Calculated properties

When Cs3 Sb7 (No. 160) is calculated with HSEsol, the calculated band gap is 1.16 eV. We ran r2SCAN meta-GGA on the (211) surface of YNi (Pm-3m) (no spin) and found that its surface formation energy is 1.29 J m-2. When Ba1 Hg1 O2 (No. 182) is calculated with r2SCAN meta-GGA, the heat of formation is -1.73 eV/atom. We ran r2SCAN meta-GGA on Ni2 O4 Y1 (No. 88) (remark: the magnetic order is undecided) and found that its maximum atomic magnetic moment μ$_{max}$ is 0.48 μB, its μ$_{0M}$ is 0.16 T, its absolute value of the spin polarization at E$_F$ is 100 % and its lowest energy among non-FM spin configurations, referenced to FM is 1 meV per magnetic atom.